First-principles data

When MnSiAl2 (I4/mmm) is calculated with r²SCAN (remark: doubtful: it includes the strain energy of another functional's geometry), the formation energy per atom is -0.11 eV/atom. When TaTiRh2 (P4/mmm) is calculated with LAK (remark: doubtful: it includes the strain energy of another functional's geometry), the formation energy per atom is -0.51 eV/atom. We ran LDA on ordered Ta0.5Nb0.5W3 (P4/mmm) (remark: doubtful: it includes the strain energy of another functional's geometry) and found that its formation energy per atom is -0.07 eV/atom. When LaPt12B6 (R-3m) is calculated with SCAN+rVV10 (remark: doubtful: it includes the strain energy of another functional's geometry), the formation energy per atom is -0.42 eV/atom. When RuCo3Rh (R3m) is calculated with PET-OMat-S (machine-learned potential), the formation energy per atom is 0.12 eV/atom. When Mg4La4Zn3CdIn4 (P-43m) is calculated with r²SCAN, the formation energy per atom is -0.39 eV/atom. We ran GGA-PBEsol on Ta3Cr2Mo4 (P-3m1) and found that its formation energy per atom is 0.00 eV/atom. When Ta3Nb2Rh (P4/mmm) is calculated with MS-PBEl (remark: doubtful: it includes the strain energy of another functional's geometry), the formation energy per atom is -0.20 eV/atom. When CaCoOS (Cmc2_1) is calculated with r²SCAN, the formation energy per atom is -1.90 eV/atom. We ran MACE-MPA-0 (machine-learned potential) on ordered Hf0.25Ti0.75O2 (C2/m) and found that its formation energy per atom is -3.30 eV/atom. We ran TM on CoNiMn2 (P-6m2) (remark: doubtful: it includes the strain energy of another functional's geometry) and found that its formation energy per atom is 0.09 eV/atom. We ran LDA on HfCr3C2N2 (R-3m) (remark: not the ground state; doubtful: it includes the strain energy of another functional's geometry) and found that its formation energy per atom is -0.46 eV/atom. When Al3S4 (C2/m) is calculated with r²SCAN, the formation energy per atom is -1.04 eV/atom. When TiMo3Se2Te6 (P3m1) is calculated with PET-OMAD-S (machine-learned potential) (remark: doubtful: it includes the strain energy of another functional's geometry), the formation energy per atom is -0.44 eV/atom. We ran GGA-PBEsol on NaLi2LaBi2 (P-3m1) and found that its formation energy per atom is -0.73 eV/atom. When MgLi2SiTe4 (I-42m) is calculated with r²SCAN, the formation energy per atom is -0.75 eV/atom. We ran WC on BiTaO4 (Cmc2_1) (remark: doubtful: it includes the strain energy of another functional's geometry) and found that its formation energy per atom is -2.26 eV/atom. When Sc3Au2Al2Zn2 (Cm) is calculated with SevenNet-0 (machine-learned potential), the formation energy per atom is -0.63 eV/atom. We ran LDA on Ni2AuAl4 (R-3m) (remark: doubtful: it includes the strain energy of another functional's geometry) and found that its formation energy per atom is -0.43 eV/atom. When TaGa2O4 (Imma) is calculated with BEEF-vdW (remark: doubtful: it includes the strain energy of another functional's geometry), the formation energy per atom is -1.75 eV/atom. When NpSe (Pm-3m) is calculated with MS1, the formation energy per atom is -0.59 eV/atom. When ordered LaCo2Mg0.5Zn0.5 (Amm2) is calculated with HSE (remark: doubtful), the formation energy per atom is 0.00 eV/atom. We ran HSE on BeZnHg4S2Se4 (Cm) and found that its formation energy per atom is -0.49 eV/atom. When CoPt6Cu5 (Immm) is calculated with r²SCAN, the formation energy per atom is -0.16 eV/atom. When K3TeO4F (P-43m) is calculated with GGA-PBEsol, the formation energy per atom is -1.66 eV/atom. We ran r2SCAN+SOC on BaMgZn2 (R3m) and found that its formation energy per atom is -0.15 eV/atom. When Sr2Ti2P2OF2 (I4/mmm) is calculated with AM05 (remark: doubtful: it includes the strain energy of another functional's geometry), the formation energy per atom is -2.39 eV/atom. When Cd3Se2Te (P2/m) is calculated with LAK (remark: doubtful: it includes the strain energy of another functional's geometry), the formation energy per atom is -0.53 eV/atom. We ran HSE on Ca2Ir4ZnGa3 (P-4m2) and found that its formation energy per atom is -0.57 eV/atom. When Ag2ZnGeSe3Te (Cm) is calculated with rev-vdW-DF2 (remark: doubtful: it includes the strain energy of another functional's geometry), the formation energy per atom is -0.21 eV/atom. When Y2InGa2N5 (I4mm) is calculated with PET-OMAD-S (machine-learned potential), the formation energy per atom is -0.72 eV/atom. We ran GGA-PBEsol on BaBiBS4 (C2/m) and found that its formation energy per atom is -0.97 eV/atom.